formula & space group & theory & average net Bader charge per Li atom [e] & average net Bader charge per Y atom [e] & average net Bader charge per Bi atom [e] & average net Bader charge per Se atom [e] \\
\hline
Li$_3$YBi$_2$Se$_6$ & No. 12 & r2SCAN & 0.91 & 1.97 & 1.19 & -1.18 \\